DFT results

formula, symmetry, case, theory, remark, result
monoclinic zirconium oxide, -, "C at the O position adjacent to H in an interstitial position (C_O–Hᵢ), charge -1, on the O site with 4 Zr at 2.15 to 2.27 Å, atom: Zr with 6 O at 2.04 to 2.34 Å, 1 C at 2.19 Å and 1 H at 2.22 Å, 2.2 Å from the defect", HSE06 ΔSCF on r2SCAN geometries, "such values missed their lab check, which had only other elements", Zr 3d core-electron binding energy shift (ΔCEBE) relative to the pristine lattice -1.04 eV
orthorhombic Hf₀.₅Zr₀.₅O₂(100) film on an amorphous SiO₂ substrate, -, Zr atom (bonded to 6 O at 2.01 to 2.29 Å; 2.2 Å from the defect's centre; 3.7 Å into the orthorhombic Hf0.5Zr0.5O2 from the interface) at an O vacancy (charge +1; spin moment 1 μB; 3.0 Å into the orthorhombic Hf0.5Zr0.5O2 from the interface) in a stack, HSE06 ΔSCF, "atoms' shifts narrowly missed their lab check; one small model of the interface; the alloy is an ordered stand-in; the mean of any spin-split line; includes a move of the unpaired electrons, which photoemission may not show", XPS binding-energy shift of Zr 3d from the same atom's defect-free value -0.86 eV
HZO, "Pc, No. 7", "O monovacancy adjacent to an O monovacancy (V_O–V_O), polar orthorhombic phase, Hf and Zr in alternate (001) planes, charge +2, on the O site with 2 Hf at 2.04 to 2.13 Å and 1 Zr at 2.17 Å and the O site with 2 Hf at 2.12 to 2.24 Å and 2 Zr at 2.15 to 2.26 Å, atom: Zr with 6 O at 2.04 to 2.24 Å, 2.2 Å from the defect", r2SCAN ΔSCF, "such values missed their lab check, which had only other elements", Zr 3d core-electron binding energy shift (ΔCEBE) relative to the pristine lattice -0.95 eV; initial-state Zr 3d binding-energy shift with respect to the pristine crystal -0.39 eV; final-state term of the Zr 3d CLS (referenced to the defect-free bulk) -0.56 eV
ZrO₂ on SiO₂ (both amorphous), -, Zr atom (bonded to 7 O at 2.01 to 2.40 Å; 3.0 Å into the amorphous ZrO2 from the interface) in a stack, PBEsol ΔSCF on HSE06 geometries, atoms' shifts narrowly missed their lab check; one small model of the interface, "ΔEB(Zr 3d) referenced to the average line position inside the a-ZrO₂ layer -0.17 eV; Zr 3d binding energy shift without final-state screening, measured from the average line inside the amorphous ZrO₂ -0.17 eV; total minus initial-state Zr 3d core-level shift (both relative to the mean line inside the amorphous ZrO₂) 0.00 eV"